DFT results

Within PBEsol on HSE06 geometries, a lithium–tungsten defect pair (LiZn–WIn) in IGZO (InGaZnO4) (space group P2/m, No. 10) (Ga and Zn ordered in rows, charge +1, spin 1/2, on the In site with 6 O at a mean 2.19 Å, about C1 symmetry, nucleus: W with 6 O at 1.85 to 2.08 Å, part of the defect and with the most spin) (remark: transition-metal guests' couplings missed their lab check; sensitive to the k-mesh; much of the isotropic part may be the PAW potential's error; the PAW potential made test molecules' isotropic parts too large; the orbital term is left out, and may be large; the isotropic part lacks core polarization) is found to have a ¹⁸³W Fermi contact coupling a_iso of 3.92 MHz. A lanthanum–tungsten defect pair (LaZr–WHf) in ordered Hf0.5Zr0.5O2 (space group Pc, No. 7) (polar orthorhombic phase, Hf and Zr in alternate (001) planes, charge -1, spin 1, about C1 symmetry, nucleus: W with 7 O at 1.93 to 2.26 Å, part of the defect and with the most spin) was studied in HSE06 hybrid DFT (remark: transition-metal guests' couplings missed their lab check; much of the isotropic part may be the PAW potential's error; the PAW potential made test molecules' isotropic parts too large; the orbital term is left out, and may be large; the isotropic part lacks core polarization; in a test radical the isotropic part was over 25% off the all-electron value), where its ¹⁸³W Fermi contact coupling a_iso equals -179 MHz.